We ran PET-MAD-S 1.6 (machine-learned potential) on Ba4SrZr5O15 (space group Cmmm) and found that its V/N is 14.7 Å³ per atom.
When rhombohedral indium aluminum antimonide InAlSb2 (space group R3m) is calculated with DFT-r2SCAN, the wavenumber of the lowest-lying optical phonon at the Brillouin zone centre (negative if imaginary) is 42.33 cm-1.
When NaCl-type SSr is calculated with DFT-PBEsol, the effective mass of electrons is 0.40 m_e.
We ran DFT-PBEsol on Ti2Nb3CN4 (space group Immm) and found that its E_f is -1.37 eV atom⁻¹.
When orthorhombic O8Si3Ti (space group Cmmm) is calculated with PBE+U, the theoretical Eg is 2.31 eV.
When hexagonal C2SiTa (space group P6_3mc) (in the unit cell of TiSiC2) is calculated with DFT-PBEsol, the theoretical Eg is 0.00 eV.
When rhombohedral Au-Ag-Zn compound AuAgZn6 (space group R-3m) is calculated with PBEsol+D3(BJ), the DOS within ~0.2 eV of EF is 0.219 states/eV per atom.
We ran DFT-PBEsol on monoclinic GeHfO6Si (space group P2) and found that its effective mass of electrons is 0.69 m_e.
When α-GaO4P (space group P3_121) (+1.2% (0001) biaxial strain) is calculated with PET-OMat-S+D3(BJ) (machine-learned potential), the strain energy is 0.823 meV per atom and the average in-plane stress (σxx + σyy)/2 (tensile > 0) is 0.828 GPa.
When tetragonal hafnium zirconium oxide Hf3ZrO8 (space group I-42m) ([001] axis strained uniaxially by -2%) is calculated with DFT-PBEsol, the strain energy is 4.928 meV per atom and the tension-positive uniaxial stress is -7.040 GPa.
We ran MS2 on hexagonal tungsten molybdenum oxide WMoO4 (space group P-6m2) (-1% (0001) biaxial strain) and found that its theoretical Eg is 0.57 eV.
We ran rev-vdW-DF2 on orthorhombic GeSe2Sn (space group Pma2) and found that its E_f is -0.34 eV atom⁻¹.
When rhombohedral MgN2Si (space group R3m) is calculated with PBE+D3, the theoretical Eg is 1.56 eV. In experiments on MgN2Si (Pna21), the band gap is 5.6 eV (X-ray emission and absorption).
We ran MACE-MPA-0 (machine-learned potential) on ScInN2 (space group R-3m) (+1% biaxial strain in the (0001) plane) (remark: without LO-TO splitting) and found that its highest phonon wavenumber at q = 0 (without LO–TO splitting) is 482 cm-1.
When monoclinic H2KO3PS (space group Cm) (+1% (010) biaxial strain) is calculated with DFT (LDA) (remark: doubtful), the hole effective mass (harmonic mean over directions) is 8.612 m_e.
When CeRhIn5 (space group P4/mmm) (-3.6% biaxial strain in the (001) plane) is calculated with DFT-PBE, the V/N is 23.0 Å³ per atom.
We ran optB88-vdW on hexagonal As2PTlZn3 (space group P-6m2) (-1% (0001) biaxial strain) and found that its V/N is 22.6 Å³ per atom.
When geikielite (MgO3Ti) (space group R-3) is calculated with DFT-HSE06, the theoretical minimum direct energy gap is 5.340 eV. Experimentally, it has a band gap of 3.7 eV (298 K).
When monoclinic hafnium titanium nickel silicide HfTi2Ni2Si3 (space group Pm) (+3% (001) biaxial strain) is calculated with PET-OMat-S (machine-learned potential), the V/N is 15.0 Å³ per atom.
We ran DFT-PBEsol on rhombohedral lutetium lead tantalum oxide LuPb2TaO6 (space group R3) and found that its V/N is 15.2 Å³ per atom.
We ran DFT (LDA) on tetragonal GeO8SiZr2 (space group I-4) (remark: doubtful: it includes the strain energy of another functional's geometry) and found that its E_f is -3.21 eV atom⁻¹.
When tetragonal cadmium zinc sulfide CdZnS2 (space group P-4m2) (-1% (110) biaxial strain) is calculated with PBE+D3, the V/N is 21.9 Å³ per atom.
When MnFeNi6 (space group P4/mmm) (+1.2% biaxial strain in the (001) plane) is calculated with DFT-PBE, the V/N is 11.4 Å³ per atom.
We ran DFT (LDA) on tetragonal lead magnesium molybdenum oxide Pb2MgMoO6 (space group I4/m) (biaxially strained by -3% in the (001) plane, cell otherwise fixed) and found that its strain energy is 24.38 meV per atom and its average in-plane stress (σxx + σyy)/2 (tensile > 0) is -11.60 GPa.